Calculated properties

Ta6FeNi (Pm-3)
functional: SevenNet-l3i5 (machine-learned potential)
ΔE<sub>f</sub>: -0.03 eV/atom

InBSb<sub>2</sub> (R3m, no. 160)
functional: DFT-PBE
ΔE<sub>f</sub>: 0.41 eV/atom

TaPtTe<sub>4</sub> (P2/m, no. 10)
functional: PBE+D3(BJ)
ΔE<sub>f</sub>: -0.21 eV/atom

EuCoPdAl<sub>9</sub> (P-6m2, no. 187)
functional: SevenNet-l3i5 (machine-learned potential)
ΔE<sub>f</sub>: -0.44 eV/atom

ZrTiGe2Si2 (F222)
functional: MACE-MPA-0 (machine-learned potential)
ΔE<sub>f</sub>: -0.47 eV/atom

NiTe<sub>2</sub>V<sub>2</sub>O<sub>10</sub> (P-1, no. 2)
functional: PBE+U
ΔE<sub>f</sub>: -1.86 eV/atom

AuAg2In3 (Fmm2)
functional: MACE-MPA-0 (machine-learned potential)
ΔE<sub>f</sub>: -0.03 eV/atom

monoclinic double perovskite barium neodymium niobate (C2/m, no. 12)
functional: DFT-PBE
ΔE<sub>f</sub>: -3.03 eV/atom

Ta4VC5 (I4/mmm)
functional: PET-OMAD-S (machine-learned potential)
ΔE<sub>f</sub>: -0.63 eV/atom

TiVGe<sub>2</sub> (Cmmm, no. 65)
functional: revPBE
remark: doubtful: it includes the strain energy of another functional's geometry
ΔE<sub>f</sub>: -0.19 eV/atom

GaAlB<sub>2</sub>N<sub>4</sub> (P1, no. 1), P1-ordered, unlike-pair fraction 54%
functional: DFT-PBEsol
ΔE<sub>f</sub>: -0.93 eV/atom

HfAlC<sub>2</sub> (P4/mmm, no. 123)
functional: PET-OMat-S (machine-learned potential)
ΔE<sub>f</sub>: -0.12 eV/atom